1. TcScBa2O6 (C2/m): HSE06 hybrid DFT calculated band gap Eg 0.00 eV
2. C15H21N2P (P-1): HSE06 hybrid DFT calculated band gap Eg 4.36 eV
3. C16H10Br12 (P-1): r²SCAN+rVV10 calculated band gap Eg 2.63 eV
4. MnPb2BaCl8 (P2/m): HSE06 hybrid DFT calculated band gap Eg 4.25 eV
5. Zn3MgY4 (Pmmm): r2SCAN meta-GGA calculated band gap Eg 0.00 eV
6. Cd3O2 (Cc): HSE06 hybrid DFT calculated band gap Eg 1.34 eV
7. Ba3Te2O9 (P63/mmc): GW (G0W0@r²SCAN) calculated band gap Eg 5.28 eV
8. YLiOTe (P4/nmm): r2SCAN meta-GGA calculated band gap Eg 2.07 eV
9. C11H13FN2O5 (P-1): HSE06 hybrid DFT calculated band gap Eg 4.43 eV
10. C8H10N2O4 (P-1): HSE06 hybrid DFT calculated band gap Eg 4.37 eV
11. Sn2Ca5N6 (C2/m): r2SCAN meta-GGA calculated band gap Eg 1.75 eV
12. InCa3Sb3 (Pnma): HSE06 hybrid DFT calculated band gap Eg 0.61 eV
13. RbCuC2 (P4/mmm): HSE06 hybrid DFT calculated band gap Eg 2.98 eV
14. NpPaRb2O6 (P4/mmm): HSE06 hybrid DFT calculated band gap Eg 2.97 eV
15. Hf2Pd2GaBi (I-42d): r2SCAN meta-GGA calculated band gap Eg 0.42 eV
16. Pu2CsF8 (C2/m): r2SCAN meta-GGA calculated band gap Eg 0.09 eV
17. cubic perovskite BaGeO3: HSE06 hybrid DFT calculated band gap Eg 0.88 eV
18. KBi3O4Cl2 (Cmcm): HSE06 hybrid DFT calculated band gap Eg 3.64 eV
19. ScMgBa2Se5 (Cmc21): HSE06 hybrid DFT calculated band gap Eg 0.00 eV
20. Al2Te4O11 (P21/c): HSE06 hybrid DFT calculated band gap Eg 4.01 eV
21. In4Mn3Cl10 (I4/mmm): HSE06 hybrid DFT calculated band gap Eg 4.01 eV
22. MgRb6Br8 (Fm-3m): HSE06 hybrid DFT calculated band gap Eg 5.17 eV
23. Ba4AuS3 (Pmmm): HSE06 hybrid DFT calculated band gap Eg 0.00 eV
24. Rb2Pd2NpSe4 (C2/m): HSE06 hybrid DFT calculated band gap Eg 0.00 eV
25. Zr2Si2TeSe (P4mm): HSE06 hybrid DFT calculated band gap Eg 0.00 eV
26. Mo2Tl3LiO8 (P63mc): HSE06 hybrid DFT calculated band gap Eg 4.70 eV
27. Sr3LuB3O9 (R-3): HSE06 hybrid DFT calculated band gap Eg 6.57 eV
28. Cu3NaRb4F12 (I4/mmm): HSE06 hybrid DFT calculated band gap Eg 1.61 eV
29. Ag2RbPSe4 (I222): r²SCAN+rVV10 calculated band gap Eg 0.70 eV
30. K2NaPaBr8 (P2/m): HSE06 hybrid DFT calculated band gap Eg 2.24 eV
31. ZnCe6Si2S14 (P3): HSE06 hybrid DFT calculated band gap Eg 2.74 eV [experimental value: ZnCe6Si2S14 (hexagonal, P63): band gap 1.8 eV]
32. SnInSr2N (P21/m): HSE06 hybrid DFT calculated band gap Eg 0.16 eV